With r2SCAN meta-GGA, we obtain for an O atom (bonded to 2 In, 1 Ga and 1 Zn; 2.61 Å from the defect) at interstitial H (charge -1; as H on metal; nearest metals Zn at 1.6 Å, Ga at 1.7 Å, Zn at 3.0 Å, Zn at 3.2 Å and Ga at 3.3 Å) in a-InGaZnO4 (remark: such values missed their lab check; a learned potential made the glass; usually not the lowest form at this charge) a C_Q(¹⁷O) of 1.95 MHz and an asymmetry parameter η of the electric field gradient tensor of 0.03.